Task: estimate the r2SCAN+rVV10 result for the reaction SiHCl(g) → SiHCl* (addition to dangling bonds; the Si atom bridges the two sites) at two neighbouring atoms of a step's edge (bare Si and bare Si) on otherwise H-terminated Si(001)-(2×1) with nonrebonded SB steps (in-plane supercell area 4.73 nm²) (remark: this method missed its lab check on barriers; a spin crossing wasn't calculated; no saddle was found).
Answer: barrier height with respect to the start of the path 0.00 eV

Task: estimate the ωB97M-V//r2SCAN+rVV10 result for the reaction O-H* + Si(OMe)4 → O-Si(OMe)3* + MeOH (first ligand exchange) on amorphous SiO2 surface with an OH density of 4.1 nm⁻² (in-plane supercell area 1.45 nm²) (remark: r2SCAN+rVV10 missed its lab check on barriers; a higher saddle may lie on the way; one patch of a glass that a learned potential made).
Answer: activation barrier relative to the adsorbed state 1.48 eV, transition-state energy relative to the separated reactants 0.19 eV and reverse activation barrier measured from the adsorbed final state 1.10 eV